SiSbAsO7 in P63 was studied in SCAN, where its direction-averaged hole mass m$_h$ (harmonic mean) equals 2.697 mₑ. Within MACE-MPA-0 (machine-learned potential), SrMgO4 in P21/c is found to have a ΔH$_f$ of -1.90 eV/atom. Within PW91, a (11-20) slab of CdGeN$_2$ in No. 156 (d$_{slab}$ = 9.8 Å) is found to have an electron affinity χ of 4.72 eV. ScNbB$_2$ in No. 31 was studied in PBE, where its lattice parameter a equals 3.162 Å, its b-axis lattice constant equals 6.478 Å and its c-axis lattice parameter equals 4.778 Å. Neutral H at an interstitial site in CaNiZnP$_2$ in No. 119 (25-atom cell, μ$_i$ = μ$_i$(pure element)) was studied in MACE-MPA-0 (machine-learned potential), where its energy of formation equals 0.87 eV. A (110) slab of MnCuCdAl in No. 99 (d$_{slab}$ = 6.0 Å) was studied in PBEsol, where its total magnetic moment per atom equals 0.81 μ_B/atom. Within rev-vdW-DF2, a 2D sheet of CdI2-type MnI$_2$ (3L) (remark: not the ground state) is found to have a largest atomic spin magnetic moment of 4.340 Bohr magnetons. Within LDA, SnSb in No. 123 (remark: doubtful) is found to have a mean Fermi velocity ⟨v$_F$⟩ of 11.37 10⁵ m/s. Within PBE, a (10-10) slab of SnSi$_5$C$_6$ in No. 157 (d$_{slab}$ = 9.5 Å) is found to have an electron affinity χ of 4.09 eV. Within vdW-DF-cx, Hf3Rh3SiGe2 in P-6 is found to have an electronic density of states near the Fermi level (within about 0.4 eV) of 0.551 states/eV per atom. Within LDA, a 2D sheet of 3R-MoSSe (2L) (remark: doubtful) is found to have an electron affinity χ of 5.01 eV. Within PET-OMat-S (machine-learned potential), HfZrNi$_2$Sn$_2$ in No. 160 is found to have an elastic constant C$_{44}$ of 81.23 GPa.